Computed values

When sodium zinc vanadium oxide (Na₂ZnVO₄) (P6̄m2) is calculated with GGA-PBE, the lattice constant a is 3.472 Å, the lattice constant c is 10.32 Å, the density is 3.486 g/cm³ and the mean distance to the nearest neighbour is 1.959 Å.
When Al₃PAs₂ (Imm2) is calculated with r²SCAN (remark: without LO-TO splitting), the top optical phonon is 422 cm-1.
When a sheet of BiSbSe2Te (+2% biaxial strain in its plane) is calculated with GGA-PBEsol, the electron affinity is 5.01 eV.
When ordered Cd₀.₂₅Hg₀.₇₅Se (P4̄3m) (under biaxial strain of -1.5% in the (001) plane) is calculated with GGA-PBEsol, the computed band gap is 0.00 eV.
When ScBiRu2O6 (R3) is calculated with MACE-MPA-0 (machine-learned potential) (remark: without LO-TO splitting), the top optical phonon is 495 cm-1.
We ran GGA-PBE on tungsten molybdenum oxide (W₂MoO₉) (Cmmm) and found that its lowest optical phonon at the zone centre (negative if imaginary) is -389.6 cm⁻¹.
We ran BLYP on hafnium cobalt silicide (HfCoSi₄) (Amm2) (external pressure of 4 GPa) and found that its computed band gap is 0.00 eV.
When tin silicide (SnSi₅) (Imm2) is calculated with GGA-PBE, the volume is 23.0 Å³/atom.